Computed values

PdAl2 in Fm-3m, No. 225 | PBEsol (remark: doubtful) | density of states within about 0.4 eV of the Fermi level 0.344 states/eV per atom
ordered Sn1.5Ge0.5C in I-4m2, No. 119, neutral missing C atom (v_C), periodic cell with 30 atoms | LDA | density of states within about 0.4 eV of the Fermi level 0.263 states/eV per atom
TiTa7Al2C6 in P3m1, No. 156 | PBEsol | density of states within about 0.4 eV of the Fermi level 0.247 states/eV per atom
KSrNbPO6 in F-43m, No. 216 | r2SCAN | density of states within about 0.4 eV of the Fermi level 0.400 states/eV per atom
B3N2P in P3m1 | PBE | density of states within about 0.4 eV of the Fermi level 0.038 states/eV per atom
MoW2Al in Imm2, No. 44 | PW91 | density of states within about 0.4 eV of the Fermi level 0.636 states/eV per atom
TaWO4 in Cmmm, No. 65, neutral W-on-Ta antisite defect (W_Ta), periodic cell with 24 atoms | PBEsol | density of states within about 0.4 eV of the Fermi level 0.361 states/eV per atom
AgCu5Sn2 in Amm2, No. 38, Au on the Cu site (Au_Cu) (site 1 of 3), doped with 20% gold | RPBE | density of states within about 0.4 eV of the Fermi level 0.262 states/eV per atom